DFT results

Sn6PbSi3 (space group Cm), uniaxial strain ∥ [100]: -3% by r²SCAN -> longest Pb–X distance (X = first-shell neighbor) 2.896 Å, mean lateral strain ε_lat 0.660 %